AMSET (on r2SCAN's bands) predicts that orthorhombic KTmMo2O8 (Pbcn, #60) has an electron mobility in the photodiode of 1.0 cm²/(V s) and a μp in the photodiode of 1.3 cm²/(V s).
a device simulation on DFT inputs predicts that tetragonal ZnBeO2 (P41212, #92) (wavelength: 193, thickness: 1200, diameter: 40, bias: 3, gap: HSE06, bands: semilocal, electron mobility: 186) (remark: with an input set by hand) has an electron mobility in the photodiode of 186.0 cm²/(V s).
AMSET (on r2SCAN's bands) predicts that monoclinic Al32O47 (C2, #5) (wavelength: 193, thickness: 2000, diameter: 50, bias: 3, gap: HSE06, bands: semilocal) has an electron mobility in the photodiode of 90.3 cm²/(V s) and a μp in the photodiode of 3.7 cm²/(V s).
AMSET (on r2SCAN's bands) gives Y3ONS2 (C2/m) an electron mobility in the photodiode of 15.6 cm²/(V s) and a μp in the photodiode of 16.9 cm²/(V s).